DFT results

crystal & space group & system & theory & remark & result \\
\hline
Mo1 S2 Se2 Ta1 & - & I$_\text{S}$ center (next to 2 Mo and 1 Ta) in a sheet, 1 in 12 & r2SCAN+SOC & - & density of states within about 0.4 eV of the Fermi level 0.376 states/eV per atom \\
Mn1 Pd3 Zn4 & P4/mmm & - & BEEF-vdW & - & volume 14.7 Å³ per atom \\
Ag1 Cu4 Ni1(10-10) surface & P-3m1 & 9.0 Å film & HISS & doubtful: it includes the strain energy of another functional's geometry & surface energy 0.99 J/m² \\
Ag1 Ba1 La1 S3 & Cmcm & Bi$_\text{S}$ center (5-fold site), 1 in 18 & r2SCAN+D3(BJ)-ATM & - & net spin moment of the cell 1 μB; largest spin moment on one atom 0.309 μB \\